First-principles data

Q: What does optB88-vdW give for GeSi₅ (P3m1) (remark: doubtful: it includes the strain energy of another functional's geometry)?
A: The ΔHf is 0.02 eV/atom.

Task: estimate the DFT (LDA) result for CdZnMo₂O₈ (P2).
Answer: ΔHf -2.23 eV/atom

Q: What does PET-MAD-S 1.6 (machine-learned potential) give for Sn₃SiGe₄ (P4̄3m)?
A: The ΔHf is 0.05 eV/atom.

Task: estimate the MACE-MPA-0 (machine-learned potential) result for B4PN3 (Cm).
Answer: ΔHf -0.53 eV/atom